First-principles data

rhombohedral AlLi2Zn3 [R-3m, No. 166] by r2SCAN+D3(BJ) → cell volume per atom 15.4 Å³ per atom